{"formula": "MgB2SeS3", "sg": "Cm", "xc": "DFT-HSE06", "lowest zone-center optical phonon frequency (negative if imaginary) [cm^-1]": 87.65}
{"formula": "CuGa5Te8", "sg": "P-42m", "xc": "DFT-r2SCAN", "lowest zone-center optical phonon frequency (negative if imaginary) [cm^-1]": 46.11, "Tr(κ_L)/3 at 300 K [W/(m·K)]": 4.815, "lattice thermal conductivity perpendicular to the c axis at 300 K [W/(m·K)]": 5.058, "lattice contribution to the c-axis thermal conductivity at 300 K [W/(m·K)]": 4.331, "isotropic average of the lattice thermal conductivity tensor at 300 K in the absence of isotopic disorder [W/(m·K)]": 4.906}
{"formula": "GaAl7N8", "sg": "Cmmm", "case": "-2% biaxial strain in the (001) plane", "xc": "DFT-PBEsol", "lowest zone-center optical phonon frequency (negative if imaginary) [cm^-1]": 186.1, "Tr(κ_L)/3 at 300 K [W/(m·K)]": 44.31, "isotropic average of the lattice thermal conductivity tensor at 300 K in the absence of isotopic disorder [W/(m·K)]": 44.58}
{"formula": "Ga4B2As3Sb3", "sg": "#156", "case": "+1.5% biaxial strain in the (0001) plane", "xc": "DFT-r2SCAN", "lowest zone-center optical phonon frequency (negative if imaginary) [cm^-1]": 35.68}